- orthorhombic Co2AlB2 in Cmmm, No. 65, (010)-oriented surface, Al-terminated, with Co beneath: r²SCAN work function 4.64 eV
- hexagonal Ti2InC in P63/mmc, No. 194, (10-11)-oriented surface, In-terminated, with Ti and C beneath: r²SCAN work function 4.08 eV
- tetragonal Mg2NiRh5B2 in P4/mbm, No. 127, (110)-oriented surface, terminated by 2 Ni, with MgRh2 beneath: r²SCAN work function 4.30 eV
- InF in P4/nmm, (100) surface, ending in half a plane of InF over InF: r2SCAN+rVV10 work function 3.67 eV
- orthorhombic ZrAu3 in Pmmn, No. 59, (010)-oriented surface, terminated by a half-occupied layer of Au, with ZrAu beneath: r²SCAN work function 4.59 eV
- monoclinic NiPt3Si4 in P21/m, No. 11, (001)-oriented surface, Si-terminated, with Pt, Pt, Si, Si and Ni beneath: r²SCAN work function 4.95 eV
- rhombohedral Zr3C in R-3m, No. 166, (10-11)-oriented surface, Zr-terminated, with Zr and C beneath: r²SCAN work function 3.58 eV
- CaMg4Ag in Pmma, (100) surface, ending in half a plane of Mg over Mg and CaMgAg: r²SCAN work function 3.33 eV